First-principles data

- amorphous InGaZnO4 (cooled at 3 K/ps), Ga atom (with a share of the trapped electrons; neighbours O at 1.86, 1.89 and 1.92 Å; nearest metal Zn at 2.69 Å; 1.62 Å from the defect) at an O vacancy (charge 0; the missing O was bonded to 1 Ga and 3 Zn; nearest metals Ga at 1.6 Å, Zn at 1.8 Å, Zn at 1.8 Å, Zn at 3.1 Å and Ga at 3.4 Å): HSE06 ΔSCF on r2SCAN geometries (remark: not checked against measurements; a learned potential made the glass) core-level Ga 2p binding-energy shift (relative to its element's mean in the defect-free film) -0.52 eV
- activated complex for hydrogen diffusion into the (110) face of NiAl terminated by aluminum and nickel, 1.4 H atoms/nm², between its most stable site on the surface and that up to 2.15 Å deep: rev-vdW-DF2 vibrational frequency of H in the fixed host (lower of two modes across the path) 1174 cm⁻¹, vibrational frequency of H in the fixed host (higher of two modes across the path) 1340 cm⁻¹
- germanium in Fd$\bar{3}$m, #227, slip by 1/6[11$\bar{2}$] on the (111) plane, in the glide set, under 3% compressive strain along the plane's normal, counting the work against that constant stress: LDA on r2SCAN geometries (remark: not checked against measurements) unstable stacking fault energy (relaxed only along the normal) 1708 mJ/m², fault energy after the whole slip (relaxed only along the normal) 90.9 mJ/m²
- amorphous SiCN:H with a hydrogen content of 39 at.% (simulation cell Si$_{36}$N$_{22}$C$_{28}$H$_{54}$), reaction Si-CH3 + H2O → Si-OH + CH4 of one molecule with one Si-CH3 bond, at one 1.87 Å bond picked as typical, with the attacked Si bonded to 2 N and 2 C, and the leaving C to 3 H and 1 Si at angles of 110°, 111° and 113° to the bond: rev-vdW-DF2 on r2SCAN+rVV10 geometries (remark: barely checked against measurements; the glass is a bond-switching model; probably about 0.2 eV too low, to judge by coupled cluster on molecules) transition-state energy (relative to the free gas and the empty glass) 1.79 eV, activation barrier (from the molecule's lowest state beside the bond) 2.38 eV